Simulation summary

| Formula | Symmetry | Theory | Incompressibility [GPa] |
|---|---|---|---|
| Sc₃InGa₂N₆ | R3, No. 146 | MACE-MPA-0 (machine-learned potential) | 116 |